Simulation summary

Within r2SCAN+rVV10, WIr3O8 in Cmmm is found to have a density of states within about 0.4 eV of the Fermi level of 0.417 states/eV per atom.

Within r²SCAN, the (10-10) surface of hexagonal PdNiSi in P-62m, no. 189 (15.9 Å film) is found to have a work function of 4.73 eV.

high-temperature LaIr2Si2 was studied in LDA, where its density of states within about 0.2 eV of the Fermi level equals 0.602 states/eV per atom.

Within HSE06@PBE, a neutral Se vacancy defect (Vac(Se)) in trigonal Mg2Zn2S3Se in P3m1, no. 156 (32-atom cell) is found to have a computed widest gap near the Fermi level of 2.334 eV and a computed gap between filled and empty levels of 2.334 eV.